When Hf5ZrS8 (space group Pm) is calculated with DFT-r2SCAN, the formation energy is -1.71 eV/atom.